unsupported (010) nanosheet comprising 6 cationic layers of m-Hf0.5Zr0.5O2 (P21/c), Hf and Zr in alternate planes, with 1 × (O replaced by NH) on each face per 27 Å² cell by LDA on r²SCAN+rVV10 geometries (remark: not checked against measurements; sensitive to the arrangement of H) -> absolute difference in E_vac between the top and bottom surfaces 0.02 eV
polar o-phase (Pca21) ZrO2 (100) film with 6 layers of metal ions and vacuum on both sides, polar axis c, with 2 NH3 taken up on each face per 26 Å² cell by r²SCAN+rVV10 (remark: not checked against measurements; sensitive to the arrangement of H) -> absolute difference in E_vac between the top and bottom surfaces 0.00 eV, Δ(E_vac − E_VBM) relative to the bare film (bulk VBM, mean of the two faces) -3.47 eV